With detailed balance with unit sticking on rev-vdW-DF2, we obtain for the Al(N(CH₃)₂)2Cp adsorbate on the (110) face of RuAl terminated by aluminum and ruthenium (remark: this method missed its lab check on binding energies; an adsorbate's ring lies on the surface, and has nearly left its metal) a log₁₀ of the desorption rate coefficient in s⁻¹ at 200 °C of -21.2, a log₁₀ of the desorption rate coefficient in s⁻¹ at 300 °C of -13.6 and a log₁₀ of the desorption rate coefficient in s⁻¹ at 400 °C of -8.3.
With detailed balance with unit sticking on rev-vdW-DF2, we obtain for Al(C2H5)2I adsorbed on Al/Cu-terminated θ-CuAl2(101) (remark: this method missed its lab check on binding energies; a bond is so stretched that an adsorbate may be little more than its pieces) a log₁₀ of the desorption rate coefficient in s⁻¹ at 200 °C of -0.4, a log₁₀ of the desorption rate coefficient in s⁻¹ at 300 °C of 2.6 and a log₁₀ of the desorption rate coefficient in s⁻¹ at 400 °C of 4.6.
With detailed balance with unit sticking on optB88-vdW//rev-vdW-DF2, we obtain for CHCNH₂* on Al/Cu-terminated η2-CuAl(001), Miller indices in the b < c < a setting (remark: the same calculation in rev-vdW-DF2 missed its lab check on binding energies) a log₁₀ of the desorption rate coefficient in s⁻¹ at 200 °C of -10.1, a log₁₀ of the desorption rate coefficient in s⁻¹ at 300 °C of -5.2 and a log₁₀ of the desorption rate coefficient in s⁻¹ at 400 °C of -1.7.
Calculations on Al(C₂H₅)₂Cl adsorbed on the Al/Rh termination of RhAl(110) with detailed balance with unit sticking on optB88-vdW//rev-vdW-DF2 (remark: the same calculation in rev-vdW-DF2 missed its lab check on binding energies) yield a log₁₀ of the desorption rate coefficient in s⁻¹ at 200 °C of 0.2.
Calculations on SiCl₂ bound to the Si-terminated (210) face of HfSi (unit cell with b < c < a) with detailed balance with unit sticking on optB88-vdW//rev-vdW-DF2 (remark: the same calculation in rev-vdW-DF2 missed its lab check on binding energies) yield a log₁₀ of the desorption rate coefficient in s⁻¹ at 200 °C of -10.1, a log₁₀ of the desorption rate coefficient in s⁻¹ at 300 °C of -5.4 and a log₁₀ of the desorption rate coefficient in s⁻¹ at 400 °C of -2.2.
With detailed balance with unit sticking on rev-vdW-DF2, we obtain for Al(Me-amd)(CH₃)₂* on Ni(111) (Me-amd: N,N'-dimethylacetamidinate) (remark: this method missed its lab check on binding energies) a log₁₀ of the desorption rate coefficient in s⁻¹ at 200 °C of 2.2.
Calculations on HCHO adsorbate on D0₂₃-type ZrAl₃(110), Al termination with detailed balance with unit sticking on RPBE//rev-vdW-DF2 (remark: the same calculation in rev-vdW-DF2 missed its lab check on binding energies) yield a log₁₀ of the desorption rate coefficient in s⁻¹ at 200 °C of 3.2, a log₁₀ of the desorption rate coefficient in s⁻¹ at 300 °C of 5.5 and a log₁₀ of the desorption rate coefficient in s⁻¹ at 400 °C of 7.1.
Calculations on Al(C₂H₅)₂Cl adspecies on the Al termination of Al₃Ta(110) with detailed balance with unit sticking on r2SCAN+rVV10//rev-vdW-DF2 (remark: the same calculation in rev-vdW-DF2 missed its lab check on binding energies; some starts fell apart, so it may be short-lived) yield a log₁₀ of the desorption rate coefficient in s⁻¹ at 200 °C of -1.1 and a log₁₀ of the desorption rate coefficient in s⁻¹ at 300 °C of 2.2.
With detailed balance with unit sticking on rev-vdW-DF2, we obtain for Al(dmap)I2 adsorbed on Al-terminated NiAl(100) (dmap: 1-dimethylamino-2-propoxide) (remark: this method missed its lab check on binding energies; some starts fell apart, so it may be short-lived) a log₁₀ of the desorption rate coefficient in s⁻¹ at 200 °C of -11.9, a log₁₀ of the desorption rate coefficient in s⁻¹ at 300 °C of -6.6 and a log₁₀ of the desorption rate coefficient in s⁻¹ at 400 °C of -2.9.
With detailed balance with unit sticking on r2SCAN+rVV10//rev-vdW-DF2, we obtain for SiCl3OC(CH3)(CHC(CH3)(O)) adsorbed on Ni/Si-terminated NiSi(010) (axes b < a < c) (remark: the same calculation in rev-vdW-DF2 missed its lab check on binding energies; a lower, chelated state may have been missed) a log₁₀ of the desorption rate coefficient in s⁻¹ at 200 °C of -10.1, a log₁₀ of the desorption rate coefficient in s⁻¹ at 300 °C of -4.9 and a log₁₀ of the desorption rate coefficient in s⁻¹ at 400 °C of -1.2.
With detailed balance with unit sticking on rev-vdW-DF2, we obtain for CH₂CNCCH adsorbed on the Co/Si termination of CoSi₂(110) (remark: this method missed its lab check on binding energies) a log₁₀ of the desorption rate coefficient in s⁻¹ at 200 °C of -22.5, a log₁₀ of the desorption rate coefficient in s⁻¹ at 300 °C of -14.9 and a log₁₀ of the desorption rate coefficient in s⁻¹ at 400 °C of -9.7.
Calculations on CH₃CHCH₂ adsorbed on the TiSi₂ (131) facet terminated by silicon and titanium (C54 structure, a axis shortest, c axis longest) with detailed balance with unit sticking on rev-vdW-DF2 (remark: this method missed its lab check on binding energies) yield a log₁₀ of the desorption rate coefficient in s⁻¹ at 200 °C of 4.9, a log₁₀ of the desorption rate coefficient in s⁻¹ at 300 °C of 7.2 and a log₁₀ of the desorption rate coefficient in s⁻¹ at 400 °C of 8.8.
Calculations on EtCpH* on Ir(100) (EtCpH: 1-ethylcyclopentadiene) with detailed balance with unit sticking on rev-vdW-DF2 (remark: this method missed its lab check on binding energies) yield a log₁₀ of the desorption rate coefficient in s⁻¹ at 200 °C of -13.9, a log₁₀ of the desorption rate coefficient in s⁻¹ at 300 °C of -8.1 and a log₁₀ of the desorption rate coefficient in s⁻¹ at 400 °C of -4.1.
With detailed balance with unit sticking on optB88-vdW//rev-vdW-DF2, we obtain for CH₃CHCH₂(ads) on the mixed Sc–Si termination of ScSi(010) (unit cell edges c < a < b) (remark: the same calculation in rev-vdW-DF2 missed its lab check on binding energies) a log₁₀ of the desorption rate coefficient in s⁻¹ at 200 °C of 7.9, a log₁₀ of the desorption rate coefficient in s⁻¹ at 300 °C of 9.5 and a log₁₀ of the desorption rate coefficient in s⁻¹ at 400 °C of 10.6.
Calculations on SiHBr₃ adsorbate on the Si-terminated (021) surface of ZrSi₂ (axis setting c < a < b) with detailed balance with unit sticking on r2SCAN+rVV10//rev-vdW-DF2 (remark: the same calculation in rev-vdW-DF2 missed its lab check on binding energies) yield a log₁₀ of the desorption rate coefficient in s⁻¹ at 200 °C of 12.0, a log₁₀ of the desorption rate coefficient in s⁻¹ at 300 °C of 12.7 and a log₁₀ of the desorption rate coefficient in s⁻¹ at 400 °C of 13.2.
Calculations on Cl adatom on Al-terminated Ni₂Al₃(101̄1) with detailed balance with unit sticking on rev-vdW-DF2 (remark: this method missed its lab check on binding energies) yield a log₁₀ of the desorption rate coefficient in s⁻¹ at 200 °C of -31.8, a log₁₀ of the desorption rate coefficient in s⁻¹ at 300 °C of -23.8 and a log₁₀ of the desorption rate coefficient in s⁻¹ at 400 °C of -18.2.